DFT results

Calculations on tetragonal Hf$_{0.5}$Zr$_{0.5}$O$_2$ in P42/nmc with non-compensating O vacancies at 3.12% of the O sites (zero stress, one Hf$_{16}$Zr$_{16}$O$_{62}$ special quasirandom structure (SQS)) with DFT-PBEsol (remark: not checked against measurements) yield a shortest edge of the pseudocubic cell of 5.052 Å, a middle edge of the pseudocubic cell of 5.052 Å and a longest edge of the pseudocubic cell of 5.161 Å. Calculations on the gas-phase reaction Ir(acac)(chd) → Ir(acac) + chd (acac: acetylacetonato, chd: 1,3-cyclohexadiene) with PBE0-D3(BJ) (remark: not checked against measurements) yield a bond dissociation enthalpy at 298 K of 412.6 kJ/mol and a reaction entropy at 298 K and 1 bar of 196 J/(mol K).